Calculated properties

hydroxylated α-Al2O3(0001) slab carrying 15.3 bridging OH groups per square nanometre, reaction OH* + H2O2 → OOH* + H2O (surface group's replacement), calculated in a cell of 1.37 square nanometers / rev-vdW-DF2//r2SCAN+rVV10 (remark: not checked against measurements; a lower path may exist; the product isn't quite the equation's) / E(TS) − E(adsorbed reactants) 2.75 eV / transition state energy ETS referenced to the non-interacting reactants 1.98 eV / Ea,rev (from adsorbed products) 0.90 eV
H-Si(110) surface with each top Si atom singly terminated, etch step (*Si)(*SiH)2SiH + H2O(g) + H2O(g) → (*SiH)2SiH(OH) + *SiH + H2O(g) (H2O breaking the Si-Si back bond, with a second H2O as the proton's relay), computational cell spanning 1.25 nm² in the surface plane / HSE06-D3(BJ)//r2SCAN+rVV10 with a ωB97M-V cluster correction (remark: r2SCAN+rVV10 missed its lab check on barriers; a higher saddle may lie on the way; a lower path may exist; the saddle covers only a later part of the step) / E(TS) − E(adsorbed reactants) 1.83 eV / transition state energy ETS referenced to the free reactants 1.33 eV
H-terminated Ge(001)-(2×1) except at the reaction site, reaction GeH2* → Ge* + H2(g) (elimination from an adsorbed fragment; the group's H leaves with one of its own H atoms) bridging the two atoms of one dimer (Ge and Ge), cell cross-section 2.56 nm² parallel to the surface / HSE06-D3(BJ)//r2SCAN+rVV10 (remark: not checked against measurements; the surface rearranged as it relaxed) / energy barrier 1.13 eV / activation energy of the reverse reaction starting from the adsorbed products 0.50 eV
NH2/NH-terminated β-Si3N4(0001) (6.0 and 6.0 nm⁻², respectively), reaction N-H* + SiH2Me2 → N-SiHMe2* + H2 (first ligand exchange), calculated in a cell of 1.50 square nanometers / HSE06-D3(BJ)//r2SCAN+rVV10 (remark: r2SCAN+rVV10 missed its lab check on barriers) / E(TS) − E(adsorbed reactants) 1.48 eV / transition state energy ETS referenced to the non-interacting reactants 1.07 eV / Ea,rev (from adsorbed products) 1.89 eV / overall barrier Eb (biggest climb from any state to a downstream state, up to and including desorption) 1.48 eV
amorphous MgAl2O4, reaction Mg-O + HF → Mg-F + H-O of one molecule with one Mg-O bond, at one 2.01 Å bond picked for a low transition state, with the attacked Mg bonded to 5 O, and the leaving O to 2 Al and 1 Mg at angles of 98° and 151° to the bond / r2SCAN+rVV10 (remark: barely checked against measurements; a learned potential made the glass; other bonds change too; probably about 0.2 eV too low, to judge by coupled cluster on molecules; the search is unsure in glasses with a metal; includes the molecule's move from another atom, where it may react more easily; the attacked bond doesn't fully break) / E_act with respect to the molecule's most favorable state next to the bond 0.12 eV
SiO2(101) (α-cristobalite, 4.9 single silanols/nm²), reaction O-AlMeCl* + N2H4 → O-AlCl(NHNH2)* + CH4 (co-reactant's ligand exchange; following O-H* + AlMe2Cl → O-AlMeCl* + CH4; the grafted Al is bonded to one O and one OH of the surface), calculated in a cell of 1.63 square nanometers / HSE06-D3(BJ)//r2SCAN+rVV10 with a CCSD(T) cluster correction (remark: r2SCAN+rVV10 missed its lab check on barriers; a lower path may exist) / E(TS) − E(adsorbed reactants) 1.52 eV / transition state energy ETS referenced to the non-interacting reactants 0.25 eV / Ea,rev (from adsorbed products) 1.22 eV
(110) surface of ZnF2, ligand transfer F* + SnCl4 → Cl* + SnFCl3, which hands Cl to a top Zn atom (originally bonded to 5 F), simulation cell with a 1.65 nm² cross-section parallel to the surface / ωB97M-V//r2SCAN+rVV10 (remark: r2SCAN+rVV10 missed its lab check on barriers; a higher saddle may lie on the way) / forward activation barrier starting from the adsorbed reactant 0.17 eV / apparent activation barrier relative to the separated reactants -1.16 eV / Ea,rev (from the adsorbed products) 0.54 eV
amorphous AlOF, ligand transfer F* + SiHCl(CH3)2 → H* + SiFCl(CH3)2, which hands H to a top Al atom (originally bonded to 4 F and 2 O), 1.39 nm² cell / RPBE//r2SCAN+rVV10 (remark: r2SCAN+rVV10 missed its lab check on barriers; a lower path may exist; one site of one small amorphous model; the barrier may be largely the molecule's release from another site; the starting site has a lower form) / forward activation barrier starting from the adsorbed reactant 1.86 eV / apparent activation barrier relative to the separated reactants 1.94 eV / Ea,rev (from the adsorbed products) 0.31 eV
clean InAs(001) with the β2(2×4) reconstruction, reaction AsH2C(CH3)3(g) → AsHC(CH3)3* + H* (dissociative adsorption; AsHC(CH3)3 goes to the In atom and H to the As atom) at a threefold atom at the trench's edge and the dimer atom that it bears (bare In and bare As), cell cross-section 2.96 nm² parallel to the surface / rev-vdW-DF2//r2SCAN+rVV10 (remark: r2SCAN+rVV10 missed its lab check on barriers) / surface reaction barrier from the adsorbed reactant, E_act 1.01 eV / relative energy of the transition state (zero = separated reactants) 0.20 eV / barrier for the reverse reaction 0.92 eV
clean TiN(100), etch step *NH2 + *NH → *N + NH3(g) (NH3 forming from NH2 and a neighbouring NH; once the site has reacted with 3 HCl), simulation cell with a 1.16 nm² cross-section parallel to the surface / rev-vdW-DF2//r2SCAN+rVV10 (remark: not checked against measurements; a higher saddle may lie on the way; the initial surface may have a lower form; the reference surface relaxed to a lower form; the saddle covers only a later part of the step) / reaction barrier 0.33 eV
silicon-rich amorphous SiN:H containing 13 at.% hydrogen (modeled as Si52N56H16), reaction Si-H + HCl → Si-Cl + H2 of one molecule with one Si-H bond, for the bond with the lowest-energy transition state found / rev-vdW-DF2 on r2SCAN+rVV10 geometries (remark: barely checked against measurements; the glass is a bond-switching model; probably about 0.2 eV too low, to judge by coupled cluster on molecules; the molecule may have easier ways to react) / E_act with respect to the molecule's most favorable state next to the bond 0.41 eV
clean (11-20) surface of InN, reaction GeH4(g) → GeH3* + H* (dissociative adsorption; GeH3 goes to the N atom and H to the In atom) at two bonded surface atoms (bare In and bare N), cell cross-section 1.40 nm² parallel to the surface / ωB97M-V//r2SCAN+rVV10 (remark: r2SCAN+rVV10 missed its lab check on barriers) / surface reaction barrier from the adsorbed reactant, E_act 0.70 eV / relative energy of the transition state (zero = separated reactants) 0.16 eV / barrier for the reverse reaction 1.87 eV / ΔE‡_overall, largest rise from any state to a subsequent one 0.70 eV